First-principles data

formula; system; method; remark; result
atomic I adsorbed on Si-terminated C54-TiSi2(111) precovered with 4.4 CH3CH(CH3)O per nm²; supercell area of 1.36 nm²; rev-vdW-DF2; "the surface itself rearranges; the layer rearranges into a higher form than its reference, and a lower one may exist; the layer has a lower arrangement that the search missed; the search may have missed a lower arrangement of the layer"; "shortest interfacial I–Si bond, adsorbate I to surface Si 2.79 angstrom; shortest interfacial I–Ti bond, adsorbate I to surface Ti 3.11 angstrom"
SiH2I2* on TaSi2(10-12) (Si-terminated) with 15.7 F per nm² pre-adsorbed; supercell area of 1.53 nm²; rev-vdW-DF2; "the surface itself rearranges; it may split as it lands; the layer has a lower arrangement that the search missed; the search may have missed a lower arrangement of the layer; may include a further rebuilding of the surface"; "shortest interfacial I–Si bond, adsorbate I to surface Si 3.04 angstrom; maximum I-Si bond length within the adsorbate 2.51 angstrom; Si–H bond length in the adsorbate 1.48 angstrom"